DFT results

Within DFT-PBEsol, the (010) surface plane of ordered Hf₀.₅Zr₀.₅S₂ [P2₁/m] (5.6 Å film) is found to have an IP of 5.02 eV. The (010) surface of In2Al2N3P [Cm] (8.8 Å film) was studied in DFT-r2SCAN, where its electron affinity (EA) equals 4.26 eV.